| Formula | Symmetry | System | Functional | Calculated largest gap near E_F [eV] | Calculated E_LUMO − E_HOMO [eV] | experiment |
|---|---|---|---|---|---|---|
| silicon(IV) oxide (SiO2) | I-42d | iron at the silicon position, dopant: Fe, 6.25% | optPBE-vdW | 2.437 | 0.801 | undoped SiO2 (amorphous, fused silica): band gap = 9.0 eV (298 K) |